DFT results

Calculations on As2 In1 Na1 O7 (#15) with r2SCAN yield an energy above the convex hull of 0.0 meV atom⁻¹, a cohesive energy of 4.29 eV atom⁻¹ and a density of 4.51 g/cm³.
With r2SCAN, we obtain for C1 Ga1 Ti2 Zr1 (#123) a ΔH$_{f}$ of -0.67 eV atom⁻¹.
Calculations on Al1 Au1 Pt2 (#123) with r2SCAN yield a number of 5d electrons per platinum atom in filled states of 9.1, an occupied Pt 5d band centre relative to E$_{F}$ of -3.37 eV, a number of 5d electrons per gold atom in filled states of 9.6, an occupied Au 5d band centre relative to E$_{F}$ of -5.10 eV, a number of 3p electrons per aluminum atom in filled states of 2.1 and an occupied Al 3p band centre relative to E$_{F}$ of -5.12 eV.
Calculations on Au1 Ba1 Bi3 (#31) with r²SCAN+rVV10 yield a number of 5p electrons per barium atom in filled states of 6.0, an occupied Ba 5p band centre relative to E$_{F}$ of -14.10 eV, a number of 5d electrons per gold atom in filled states of 9.7, an occupied Au 5d band centre relative to E$_{F}$ of -4.58 eV, a number of 6s electrons per bismuth atom in filled states of 1.9 and an occupied Bi 6s band centre relative to E$_{F}$ of -10.94 eV.
With r2SCAN, we obtain for Al3 La2 Ni4 (#64) an absorption cross section per unit volume of a small sphere in water from 400 to 700 nm of 15 μm²/μm³ and an absorption cross section per unit volume of a small sphere in water from 700 to 1350 nm of 5.3 μm²/μm³.
With r2SCAN, we obtain for Ga3 Sr1 Y1 (#63) a density of states at the Fermi energy of 0.52 per eV per atom.
Calculations on Al3 Cu1 Pd1 (#156) with r2SCAN yield an optical reflectivity R at 450 nm of 51 %, an optical reflectivity R at 550 nm of 52 %, an optical reflectivity R at 633 nm of 48 % and an optical reflectivity R at 650 nm of 47 %.
Calculations on ScCo4Ge6 (I-42m) with r2SCAN yield a shortest Co–Ge bond length of 2.26 Å and a shortest Sc–Co bond length of 2.85 Å.
With r²SCAN+rVV10, we obtain for C20H30Cl2O2P2Pt (P-1) an elastic stiffness C11 of 12.9 GPa, an elastic stiffness C12 of 9.4 GPa, an elastic stiffness C13 of 5.2 GPa, an elastic stiffness C22 of 20.2 GPa, an elastic stiffness C23 of 4.3 GPa and an elastic stiffness C33 of 30.8 GPa.
Calculations on La2 Ni3 Pt1 Sb4 (#115) with r2SCAN yield an average interband dielectric loss factor ε″ over the 800–2500 nm band of 32.
With r2SCAN, we obtain for Al1 Ga1 Y2 (#225) an absorption cross section per unit volume of a small sphere in water from 400 to 700 nm of 11 μm²/μm³ and an absorption cross section per unit volume of a small sphere in water from 700 to 1350 nm of 2.8 μm²/μm³.
Calculations on Mo14 V1 Zr1 (#65) with r2SCAN yield a Drude plasma frequency of 6.90 eV, an rms Fermi velocity ⟨v_F²⟩^(1/2) of 7.49 ×10⁵ m/s, a resistivity–mean free path product (ρλ) of 8.33 ×10⁻¹⁶ Ω m², an ω$_{p}$,min of 6.32 eV, a maximum Drude plasma frequency of 7.23 eV and a resistivity–mean free path product along the best axis of 7.64 ×10⁻¹⁶ Ω m².
With r2SCAN, we obtain for O6 Ra1 Ru2 (#162) a Ru spin moment magnitude (with SOC) of 1.37 Bohr magnetons.
With r2SCAN, we obtain for GdTc3O12 (R3c) an avg. Bader vol. (Gd) of 15.7 Å3, an avg. Bader vol. (Tc) of 11.3 Å3 and an avg. Bader vol. (O) of 19.0 Å3.
With r2SCAN, we obtain for Mg1 Pt4 Sc5 (#123) a computed band gap with SOC of 0.00 eV.
Calculations on C10H10CrO5S (P-1) with r²SCAN+rVV10 yield an energy above the convex hull of 342 meV atom⁻¹, a cohesive energy of 4.85 eV atom⁻¹ and a density of 1.62 g/cm³.
Calculations on Pd9SnGe2 (P4/mmm) with r2SCAN (remark: metallic, and in good metals electrons carry most of the heat) yield a Pugh's ratio B/G of 3.12, a speed of sound (longitudinal) of 4.72 km/s, a transverse acoustic velocity of 2.24 km/s, a mean acoustic wave velocity of 2.52 km/s, a T$_{Debye}$ of 303 K and an amorphous limit of the lattice thermal conductivity of 0.83 W/m-K.
With r2SCAN, we obtain for the 119Sn Mössbauer effect in Ba2 Pd4 Sc1 Sn3 (#115) an average isomer shift relative to CaSnO$_{3}$ or SnO$_{2}$ of 1.82 mm/s.
Calculations on Bi1 Ga2 Pd9 (#123) with r2SCAN yield an absorption cross section per unit volume of a small sphere in water from 400 to 700 nm of 12 μm²/μm³ and an absorption cross section per unit volume of a small sphere in water from 700 to 1350 nm of 2.7 μm²/μm³.
Calculations on Sr3BiP (P21/c) with r²SCAN+rVV10 yield a hole effective mass along [010] of 0.77 m_0, a hole effective mass at 5 degrees from the crystallographic c direction of 2.4 m_0 and a hole effective mass at 5 degrees from the direction perpendicular to the bc plane of 6.9 m_0.
Calculations on Al3 Co1 Zr2 (#194) with r2SCAN yield a bulk modulus B of 128 GPa.
Calculations on Ni3 O8 Pa2 (#12) with r²SCAN+U yield a shortest Ni–O bond length of 1.96 Å and a shortest Pa–O bond length of 2.10 Å.
With HSE06, we obtain for Ge1 Mn1 O5 Sn1 (#15) a computed minimum vertical gap between the valence and conduction bands of 3.29 eV and a computed band gap with SOC of 3.23 eV.
With r2SCAN, we obtain for TiV2Ru (F-43m) an atomic volume of 14.1 Å3/atom.